Computed values

crystal & system & functional & remark & energy released per atom when isolated adatoms aggregate into the cluster (positive if exothermic) [eV] & binding energy of one atom to the rest of the adsorbed cluster, relative to an isolated adatom (positive if bound) [eV] & binding energy per atom relative to free atoms (positive = bound) [eV] & fragmentation energy, N → 3 + 2 atoms, both fragments adsorbed [eV] \\
\hline
a 5-atom Sb cluster on bare GaN(10-10) & lowest form found, unreacted with the surface & r²SCAN+rVV10 & this method missed its lab check; a larger cell may hold a lower, longer shape & 0.98 & 1.12 & 3.34 & 1.46 \\